DFT results

* δ-hafnium(III) nitride, substitutional carbon impurity at the nitrogen site, substituted fraction x = 1/16: PBEsol substitution energy 1.4 eV
* CoNiCu₂Al₆ in #156, substitutional cadmium impurity at the copper site (next to 8 Al and 3 Co), substituted fraction x = 1/6: PET-MAD-S 1.6 (machine-learned potential) substitution energy 1.7 eV
* MgZnO₂ in #123, substitutional aluminum impurity at the magnesium site, substituted fraction x = 1/8: r2SCAN (remark: doubtful) substitution energy 1.7 eV
* α-trisilicon tetranitride, substitutional antimony impurity at the silicon site (site 2 of 2), substituted fraction x = 1/12: SevenNet-l3i5 (machine-learned potential) substitution energy 5.7 eV
* VCoSb in F-43m, Ta substituting for V, 1 in 8: SCAN (remark: doubtful: it includes the strain energy of another functional's geometry) substitution energy -0.2 eV
* B1 lithium hydride, substitutional magnesium impurity at the lithium site, substituted fraction x = 1/27: PBEsol (remark: doubtful) substitution energy 1.7 eV
* Mg₃Pt₂Al in #227, substitutional copper impurity at the platinum site, substituted fraction x = 1/8: PBEsol substitution energy 1.8 eV
* Cd₃ZnSeS₃ in #25, substitutional phosphorus impurity at the sulfur site (next to 3 Cd and 1 Zn), substituted fraction x = 1/12: PBE substitution energy 2.2 eV
* RhCuAl₄ in #97, substitutional manganese impurity at the copper site, substituted fraction x = 1/4: PBEsol substitution energy 0.5 eV
* As3P in R-3m, Si substituting for P, 1 in 8: PBEsol substitution energy 0.0 eV
* Mg2SnSiN4 in I-4, Ga substituting for Mg (site 1 of 2), 1 in 8: MACE-MPA-0 (machine-learned potential) substitution energy 0.8 eV
* ReMoO6 in P4mm, Nb substituting for Mo, 1 in 4: PBEsol (remark: doubtful: it includes the strain energy of another functional's geometry) substitution energy -1.5 eV